DFT-PBEsol gives Si substituting for C in Ti2CN in P4/mmm (1 in 8) a unit cell dimension a of 3.039 angstrom, a lattice parameter c of 4.302 angstrom, a mean dopant–neighbour distance over the 6 closest atoms of 2.291 angstrom and a volumetric strain based on volume per atom of 3.643 %.